{"compound": "K3RbSeTe", "space_group": "R3m", "method": "HSE06", "remark": "doubtful: it includes the strain energy of another functional's geometry", "excess enthalpy over a mechanical mixture of R-3m Rb4SeTe and R-3m K4SeTe [meV/atom]": 0.756}
{"compound": "ordered KRbSe0.5Te0.5", "space_group": "R3m, No. 160", "method": "WC", "remark": "doubtful: it includes the strain energy of another functional's geometry", "excess enthalpy over a mechanical mixture of R-3m Rb4SeTe and R-3m K4SeTe [meV/atom]": 6.860}